Simulation summary

With DFT (PBEsol), we obtain for Cs₃Na₃Be₃B₄O₁₂ in R3m, rhombohedral a largest coupling of a shear thickness vibration of 3.2 %, a largest transverse coefficient e31,f of a clamped film of 0.31 C/m² and a largest harvesting figure e31,f²/ε of 1.5 GPa.